P42/nmc tetragonal modification of ZrO2, εxx = εyy = +1% referred to the polar phase's (011) plane, this phase's own lowest-energy orientation by LDA (remark: not checked against measurements) → shortest edge of the pseudocubic cell 5.026 Å, middle edge of the pseudocubic cell 5.027 Å, longest edge of the pseudocubic cell 5.266 Å
monoclinic ZrO2, space group P21/c, with Ge substituted on 6.25% of the cation sublattice, epitaxially strained to the (111) plane of the polar phase at -1% biaxial strain, in its own lowest-energy orientation, single Zr30Ge2O64 SQS by PBEsol (remark: not checked against measurements; the monoclinic phase is strongly distorted) → shortest edge of the pseudocubic cell 5.056 Å, middle edge of the pseudocubic cell 5.156 Å, longest edge of the pseudocubic cell 5.370 Å
Pbcn-phase HfO2 with In substituting 12.5% of the cations, compensated by O vacancies at 3.12% of O sites, zero external stress, random alloy modelled by one Hf28In4O62 SQS by r2SCAN (remark: not checked against measurements) → shortest edge of the pseudocubic cell 4.923 Å, middle edge of the pseudocubic cell 5.242 Å, longest edge of the pseudocubic cell 5.732 Å
Y,Si-codoped m-ZrO2 (P21/c), 6.25% Y and 3.12% Si per cation site, compensating V_O on 1.56% of O sites, zero external stress, random alloy modelled by one Zr29Y2SiO63 SQS by HSE06 (remark: not checked against measurements) → shortest edge of the pseudocubic cell 5.172 Å, middle edge of the pseudocubic cell 5.188 Å, longest edge of the pseudocubic cell 5.356 Å
tetragonal P42/nmc ZrO2 with Sb substituting 18.8% of the cation sites and charge-compensating vacancies on 4.69% of the O sites, zero external stress, random alloy modelled by one Zr26Sb6O61 SQS by PBEsol (remark: not checked against measurements; the tetragonal cell is distorted, and is tetragonal only on average) → shortest edge of the pseudocubic cell 5.128 Å, middle edge of the pseudocubic cell 5.135 Å, longest edge of the pseudocubic cell 5.223 Å
tetragonal P42/nmc ZrO2 with Sr substituting 9.38% of the cation sites and charge-compensating vacancies on 4.69% of the O sites, zero external stress, random alloy modelled by one Zr29Sr3O61 SQS by PBEsol (remark: not checked against measurements; the tetragonal cell is distorted, and is tetragonal only on average; nearer to cubic than to tetragonal) → shortest edge of the pseudocubic cell 5.127 Å, middle edge of the pseudocubic cell 5.143 Å, longest edge of the pseudocubic cell 5.152 Å
Ca-substituted polar orthorhombic HfO2 with Ca on 3.12% of cation sites and 1.56% of the O sites vacant to compensate it, epitaxially strained to the (001) plane of the polar phase at +2% biaxial strain, in its own lowest-energy orientation, single Hf31CaO63 SQS by r2SCAN+rVV10 (remark: not checked against measurements) → shortest edge of the pseudocubic cell 4.966 Å, middle edge of the pseudocubic cell 5.122 Å, longest edge of the pseudocubic cell 5.340 Å
lutetium-doped Hf0.5Zr0.5O2, monoclinic P21/c polymorph, 6.25% cation-site substitution, 1.56% of O sites vacant as compensation, epitaxially strained to the (111) plane of the polar phase at 0% biaxial strain, in its own lowest-energy orientation, single Hf15Zr15Lu2O63 SQS by PBEsol (remark: not checked against measurements; the monoclinic phase is strongly distorted) → shortest edge of the pseudocubic cell 5.082 Å, middle edge of the pseudocubic cell 5.187 Å, longest edge of the pseudocubic cell 5.384 Å
Al:HfO2, tetragonal P42/nmc, 6.25% cation-site substitution with 1.56% compensating and 3.12% additional uncompensated O-site vacancies, zero external stress, random alloy modelled by one Hf30Al2O61 SQS by r2SCAN+rVV10 (remark: not checked against measurements; the tetragonal cell is distorted, and is tetragonal only on average) → shortest edge of the pseudocubic cell 5.036 Å, middle edge of the pseudocubic cell 5.039 Å, longest edge of the pseudocubic cell 5.144 Å
monoclinic HfO2, space group P21/c, with Si substituted on 9.38% of the cation sublattice, zero external stress, random alloy modelled by one Hf29Si3O64 SQS by r2SCAN (remark: not checked against measurements; the monoclinic phase is strongly distorted) → shortest edge of the pseudocubic cell 5.066 Å, middle edge of the pseudocubic cell 5.076 Å, longest edge of the pseudocubic cell 5.354 Å
Y/Gd co-doped HfO2 (3.12/3.12 cat.%, antipolar o-phase, Pbca) with 1.56% of its O sites vacant for charge balance, zero external stress, random alloy modelled by one Hf30YGdO63 SQS by r2SCAN+rVV10 (remark: not checked against measurements) → shortest edge of the pseudocubic cell 5.008 Å, middle edge of the pseudocubic cell 5.077 Å, longest edge of the pseudocubic cell 5.236 Å
t-phase ZrO2 (space group P42/nmc) with 12.5 cation% Ti, epitaxially strained to the (001) plane of the polar phase at 0% biaxial strain, in its own lowest-energy orientation, single Zr28Ti4O64 SQS by r2SCAN+rVV10 (remark: not checked against measurements; the tetragonal cell is distorted, and is tetragonal only on average) → shortest edge of the pseudocubic cell 5.017 Å, middle edge of the pseudocubic cell 5.074 Å, longest edge of the pseudocubic cell 5.260 Å